Computed values

formula  system  functional  remark  result
Si₃H₈* → SiH₃SiH₂SiH₂* + H* step on PtSi(011) with Si termination, axes b < a < c, and 5.1 F per nm² preadsorbed  in-plane cell area 1.58 nm²  rev-vdW-DF2  this method missed its lab check on clean surfaces' barriers; it may split as it lands  activation barrier from the adsorbed reactant 0.39 eV
a bilayer of ZrSSe (S-Zr-Se from the bottom) on GaSe in AbbA AcB stacking  sites lettered from the bottom, anions in capitals, strained to a common lattice  rev-vdW-DF2  not checked against measurements; sensitive to the choice of valence shells  energy relative to AbbA BaC stacking 57.27 meV per unit cell; interlayer spacing between the facing atomic planes 3.632 Å
amorphous In-Ga-Zn-O (In:Ga:Zn = 1:4:1)  O atom (bonded to 3 Ga; to 3 Ga and 1 Zn without the defect; 2.86 Å from the defect) at interstitial H (charge -1; as a hydroxyl; nearest metals Ga at 2.4 Å, Zn at 2.5 Å, Ga at 2.8 Å, In at 2.8 Å and Zn at 3.0 Å)  HSE06 on r²SCAN geometries  such values missed their lab check; a learned potential made the glass; metals trap two of the electrons, and in HSE06 such forms are almost never as stable as charge +1  quadrupole coupling C_Q of ¹⁷O 5.43 MHz
Au monomer at an A step (square microfacet) on Os(0001)  -  transition-state theory on RPBE with r²SCAN+rVV10's prefactor  the same calculation in r2SCAN+rVV10 missed its lab check on barriers; only a scale, as the barrier is under 3 kT  rate per path of hopping on the terrace (250 °C) 6.8e+10 s⁻¹; rate per path of hopping on the terrace (400 °C) 1.2e+11 s⁻¹